| Crystal | Space group | System | Method | Result |
|---|---|---|---|---|
| tetragonal CCOC (Ca₂CuO₂Cl₂) | No. 139 | +2% (001) biaxial strain, out-of-plane dimension fixed | LDA | average nearest-neighbor distance ⟨dNN⟩ 2.293 Å; min. Cu–1NN distance 1.929 Å; distance from Cu to its farthest first-shell neighbor 1.929 Å |
| tetragonal PbVO₃ (lead vanadium oxide) | No. 99 | +1.6% (110) biaxial strain, out-of-plane dimension fixed | r2SCAN | average nearest-neighbor distance ⟨dNN⟩ 1.942 Å; min. Pb–1NN distance 2.404 Å; distance from Pb to its farthest first-shell neighbor 2.404 Å |